Q: What does DFT (r2SCAN) give for ordered Hf0.5Ti0.5PdCuAl (space group P-4m2, no. 115)?
A: The formation enthalpy is -0.59 eV per atom.

Q: What does DFT (PBEsol) give for AuAlS2 (space group R-3m)?
A: The formation enthalpy is -0.74 eV per atom.

Q: What does r²SCAN+rVV10+SOC give for cubic CaZrF6?
A: The formation enthalpy is -4.12 eV per atom.

Q: What does DFT (PBEsol) give for NaCd2GaSeS3 (space group Cm, no. 8)?
A: The formation enthalpy is -0.77 eV per atom.

Q: What does DFT-LDA give for GaBNAs (space group P-6m2, no. 187) (remark: doubtful: it includes the strain energy of another functional's geometry)?
A: The formation enthalpy is 0.06 eV per atom.

Q: What does DFT (r2SCAN) give for BaPd intermetallic (space group R-3m, no. 166)?
A: The formation enthalpy is -0.53 eV per atom.

Q: What does r²SCAN-L give for cadmium tantalum boride (CdTa3B8) (space group P6/mmm, no. 191) (remark: doubtful: it includes the strain energy of another functional's geometry)?
A: The formation enthalpy is -0.37 eV per atom.

Q: What does optPBE-vdW give for lanthanum germanide (LaGe2) (space group R-3m, no. 166)?
A: The formation enthalpy is -0.57 eV per atom.

Task: estimate the SCAN+rVV10 result for Ti2Ir2BiSb (space group P-4m2).
Answer: formation enthalpy -0.84 eV per atom

Task: estimate the MS-B86bl result for MgLaCuGa intermetallic (space group F-43m, no. 216).
Answer: formation enthalpy -0.34 eV per atom

Task: estimate the BEEF-vdW result for ordered Ba0.25Sr0.25Ca0.5AuAg (space group C2/m, no. 12) (remark: doubtful: it includes the strain energy of another functional's geometry).
Answer: formation enthalpy -0.54 eV per atom

Q: What does N12 give for Li2BaSrP2 (space group P-3m1)?
A: The formation enthalpy is -0.78 eV per atom.

Task: estimate the RPA@r²SCAN result for K2CoO2F (space group P-3m1, no. 164).
Answer: formation enthalpy -1.76 eV per atom

Q: What does hybrid DFT (HSE06) give for ordered Ba0.5Ca0.5Te (space group R3m, no. 160) (remark: doubtful: it includes the strain energy of another functional's geometry)?
A: The formation enthalpy is -1.87 eV per atom.

Task: estimate the DFT (PBEsol) result for Ga7P3N2Sb2 (space group R3m, no. 160).
Answer: formation enthalpy -0.07 eV per atom

Task: estimate the DFT (r2SCAN) result for ordered LaAl0.5Ga0.5O3 (space group R-3, no. 148).
Answer: formation enthalpy -3.29 eV per atom

Q: What does SevenNet-l3i5 (machine-learned potential) give for gallium tantalum oxide (GaTaO4) (space group Cmmm, no. 65)?
A: The formation enthalpy is -2.38 eV per atom.

Task: estimate the PBEsol+D3 result for magnesium zinc indium selenide (MgZn2In2Se6) (space group P1, no. 1).
Answer: formation enthalpy -0.68 eV per atom

Task: estimate the r²SCAN+SOC result for gold indium antimonide (Au4In7Sb) (space group P-43m, no. 215).
Answer: formation enthalpy -0.28 eV per atom

Task: estimate the DFT (PBEsol) result for TaVSi2Sb2 (space group P4mm, no. 99).
Answer: formation enthalpy -0.38 eV per atom

Q: What does hybrid DFT (HSE06) give for barium tin sulfide (Ba5SnS6) (space group C2/m, no. 12)?
A: The formation enthalpy is -1.97 eV per atom.

Task: estimate the DFT (r2SCAN) result for Ag2ScSn intermetallic (space group P4/mmm, no. 123).
Answer: formation enthalpy -0.29 eV per atom

Q: What does PET-MAD-S 1.6 (machine-learned potential) give for ordered LaTe0.5S0.5 (space group R3m, no. 160)?
A: The formation enthalpy is -2.11 eV per atom.

Q: What does r²SCAN+D3(BJ)-ATM give for ordered Cs0.2Rb0.8Cl (space group Immm, no. 71)?
A: The formation enthalpy is -2.28 eV per atom.

Q: What does hybrid DFT (HSE06) give for HfTaGa (space group P4/nmm) (remark: doubtful: it includes the strain energy of another functional's geometry)?
A: The formation enthalpy is -0.40 eV per atom.

Task: estimate the DFT (PBEsol) result for gallium silicide (Ga2Si) (space group C2/m, no. 12).
Answer: formation enthalpy 0.17 eV per atom

Q: What does DFT (r2SCAN) give for K2Al2Se3S (space group P1)?
A: The formation enthalpy is -1.35 eV per atom.

Q: What does hybrid DFT (HSE06) give for inverse perovskite Sc3InN?
A: The formation enthalpy is -1.23 eV per atom.

Q: What does PET-OMAD-S (machine-learned potential) give for TiNb5In2 intermetallic (space group I4/mmm, no. 139)?
A: The formation enthalpy is -0.01 eV per atom.

Task: estimate the DFT (r2SCAN) result for Zr2Pd intermetallic (space group C2/m, no. 12).
Answer: formation enthalpy -0.50 eV per atom

Task: estimate the r²SCAN+rVV10 result for Y3O (space group P6322).
Answer: formation enthalpy -1.55 eV per atom

Q: What does GAM give for chalcopyrite MgSiP2?
A: The formation enthalpy is -0.21 eV per atom.